Computed values

According to HSE06, interstitial Nb in diamond cubic Si (space group Fd-3m) (charge +1, spin 1, about C3v symmetry, nucleus: Si with 4 Si at 2.33 to 2.46 Å and 1 Nb at 2.44 Å, 2.44 Å from the atom with the most spin) (remark: sensitive to the k-mesh; rough, as it's sensitive to the k-mesh; the isotropic part lacks core polarization) has a ²⁹Si principal hyperfine coupling constant (smallest in magnitude) of 13.1 MHz, a middle principal silicon-29 HFC value by magnitude of 13.1 MHz and a largest-magnitude principal component of A(²⁹Si) of 13.1 MHz.